DFT results

Within r2SCAN meta-GGA, In dissolved in trinickel silicide (Ni3Si) [Pm-3m] (element-rich limits at μi = μi(pure element) or where a vacancy formation energy reaches zero, other compounds neglected) (remark: this method missed its lab check; this route is in doubt) is found to have an equilibrium activation energy of diffusion by Ni vacancies, from its most stable site (Ni-rich) of 4.01 eV and an equilibrium activation energy of diffusion by Ni vacancies, from its most stable site (Si-rich) of 1.75 eV.
Os dissolved in nickel monosilicide (NiSi) [Pnma] (element-rich limits at μi = μi(pure element) or where a vacancy formation energy reaches zero, other compounds neglected) was studied in PBEsol on r2SCAN geometries (remark: the same calculation in r2SCAN missed its lab check), where its equilibrium activation energy of diffusion by Ni vacancies, from its most stable site (Ni-rich) equals 5.02 eV and its equilibrium activation energy of diffusion by Ni vacancies, from its most stable site (Si-rich) equals 3.84 eV.
Within RPBE on r2SCAN geometries, Ir dissolved in nickel disilicide (NiSi2) [Fm-3m] (element-rich limits at μi = μi(pure element) or where a vacancy formation energy reaches zero, other compounds neglected) (remark: the same calculation in r2SCAN missed its lab check; this route is in doubt) is found to have an equilibrium activation energy of diffusion by Ni vacancies, from its most stable site (Ni-rich) of 6.41 eV and an equilibrium activation energy of diffusion by Ni vacancies, from its most stable site (Si-rich) of 5.26 eV.